Formula & Case & Theory & Remark & Result \\
\hline
α-cristobalite SiO2(101) with 4.9 single silanols per nm² & C atom (in a molecule with no bond to the surface; bonded to H, 2 C and Ir; one of 8 alike) of intact adsorbed (1,3-cyclohexadiene)(methylcyclopentadienyl)iridium, coverage 0.61 per nm² & r2SCAN ΔSCF on r2SCAN+rVV10 geometries & not checked against measurements & core-level C 1s binding-energy shift (relative to C bonded to H, 2 C and Ir in gaseous Ir(MeCp)(chd), a mean over 8 such atoms) 0.06 eV; initial-state part of the C 1s shift (relative to C bonded to H, 2 C and Ir in gaseous Ir(MeCp)(chd), a mean over 8 such atoms) 0.65 eV; final-state (screening) part of the C 1s shift (relative to C bonded to H, 2 C and Ir in gaseous Ir(MeCp)(chd), a mean over 8 such atoms) -0.59 eV \\
bare W(110) surface & C atom (bonded to 2 H and 2 C; C-C 1.52 Å) of intact adsorbed BuNH2, adsorbed at a surface density of 0.88 × 10¹⁴ per cm² & RPBE ΔSCF on r2SCAN+rVV10 geometries & not checked against measurements & core-level C 1s binding-energy shift (relative to C bonded to 2 H and 2 C in gaseous BuNH2, 1.52 and 1.52 Å from its heavy neighbours, after adding the adsorbate-free surface's work function) -0.78 eV \\
bare Pt(111) surface & C atom (bonded to 3 H and C) of intact adsorbed EtOH, adsorbed at a surface density of 0.94 × 10¹⁴ per cm² & r2SCAN ΔSCF on r2SCAN+rVV10 geometries & not checked against measurements & core-level C 1s binding-energy shift (relative to C bonded to 3 H and C in gaseous EtOH, after adding the adsorbate-free surface's work function) -0.89 eV; initial-state part of the C 1s shift (relative to C bonded to 3 H and C in gaseous EtOH, after adding the adsorbate-free surface's work function) 1.30 eV; final-state (screening) part of the C 1s shift (relative to C bonded to 3 H and C in gaseous EtOH, after adding the adsorbate-free surface's work function) -2.19 eV \\
HfO$_{2}$(001) (monoclinic, clean surface) & C atom (in C3H9Si; bonded to 3 H and Si; one of 3 alike) of reacted SiMe3(NHSiMe3) (split into C3H10NSi (on Hf) and C3H9Si (on O)), adsorbed at a surface density of 0.95 × 10¹⁴ per cm² & r2SCAN ΔSCF on r2SCAN+rVV10 geometries & not checked against measurements; the surface is metastable, as it has a lower form; other products may be lower & core-level C 1s binding-energy shift (relative to C bonded to 3 H and Si in gaseous SiMe3(NHSiMe3)) -0.06 eV; initial-state part of the C 1s shift (relative to C bonded to 3 H and Si in gaseous SiMe3(NHSiMe3)) 0.94 eV; final-state (screening) part of the C 1s shift (relative to C bonded to 3 H and Si in gaseous SiMe3(NHSiMe3)) -1.00 eV \\
NH$_{2}$- and NH-covered beta-phase Si$_{3}$N$_{4}$(0001) (6.0 and 6.0 per nm², respectively) & C atom (in C6H14O3V; bonded to H, O and 2 C; one of 2 alike) of the adsorbed product of the step N-H* + VO(OiPr)3 → N-VO(OiPr)2* + iPrOH, adsorbed at a surface density of 0.67 × 10¹⁴ per cm² & r2SCAN ΔSCF on r2SCAN+rVV10 geometries & not checked against measurements; the product may have lower forms & core-level C 1s binding-energy shift (relative to C bonded to H, O and 2 C in gaseous VO(OiPr)3) -1.23 eV; initial-state part of the C 1s shift (relative to C bonded to H, O and 2 C in gaseous VO(OiPr)3) -0.37 eV; final-state (screening) part of the C 1s shift (relative to C bonded to H, O and 2 C in gaseous VO(OiPr)3) -0.86 eV \\
clean NiSi(010) (Pnma setting, b the shortest axis) & C atom (bonded to H and 2 C, and to Ni of the surface) of intact adsorbed CoCp2, adsorbed at a surface density of 0.89 × 10¹⁴ per cm² & RPBE ΔSCF on r2SCAN+rVV10 geometries & not checked against measurements; the thin slab distorts; the surface is metastable, as it has a lower form; partly dissociated, with a bond stretched by over 18%; a bond of the surface opens & XPS chemical shift of C 1s vs. C bonded to 4 H in CH$_{4}$(g) (adsorbate-free surface work function added) -2.16 eV \\
bare Ru(0001) surface & C atom (bonded to H and 2 C, and to Ru of the surface; one of 4 alike) of intact adsorbed benzotriazole, adsorbed at a surface density of 0.99 × 10¹⁴ per cm² & PBEsol ΔSCF on r2SCAN+rVV10 geometries & not checked against measurements & core-level C 1s binding-energy shift (relative to C bonded to H and 2 C in gaseous benzotriazole, a mean over 4 such atoms, after adding the adsorbate-free surface's work function) -1.12 eV \\
4H-SiC with a nitrided SiO$_{2}$ dielectric on its polar faces & C atom (bonded to 1 O at 1.43 Å and 3 Si at 1.91 to 1.95 Å; 3.1 Å from the defect's centre; 0.8 Å into the 4H-SiC from the interface at the C face (000-1) of 4H-SiC) at interstitial H (charge +1; 0.1 Å into the amorphous SiO2 from the interface at the C face (000-1) of 4H-SiC) in a stack & HSE06 ΔSCF & atoms' shifts narrowly missed their lab check; one small model of the interface & C 1s BE shift vs. the same atom without the defect 0.59 eV \\